Simulation summary

Formula; Space group; System; Theory; Net spin moment of the cell [μB]; Largest spin moment on one atom [μB]
Mg3S2Se; Cc, monoclinic; V_{Mg}^{0} defect (site 2 of 3), 72-site supercell; r2SCAN; 2; 0.508